DFT results

## Ta2N (space group P-31m), dissolved Ag, rich limits set by the pure elements or spontaneous vacancies, ignoring other compounds
r²SCAN results
remark: this method missed its lab check
equilibrium activation energy of diffusion by Ta vacancies, from its most stable site (Ta-rich): 6.17 eV
equilibrium activation energy of diffusion by Ta vacancies, from its most stable site (N-rich): 4.63 eV

## TaN (space group P-6m2), Ag in solid solution, element-rich limits at μ_i = μ_i(pure element) or where a vacancy formation energy reaches zero, other compounds neglected
optB86b-vdW on r2SCAN geometries results
remark: the same calculation in r2SCAN missed its lab check
equilibrium activation energy of diffusion by Ta vacancies, from its most stable site (Ta-rich): 6.10 eV
equilibrium activation energy of diffusion by Ta vacancies, from its most stable site (N-rich): 3.43 eV

## TaSi2 (space group P6222), Ti in solid solution, element-rich limits at μ_i = μ_i(pure element) or where a vacancy formation energy reaches zero, other compounds neglected
optB86b-vdW on r2SCAN geometries results
remark: the same calculation in r2SCAN missed its lab check; this route is in doubt
equilibrium activation energy of diffusion by Ta vacancies, from its most stable site (Ta-rich): 8.46 eV
equilibrium activation energy of diffusion by Ta vacancies, from its most stable site (Si-rich): 7.10 eV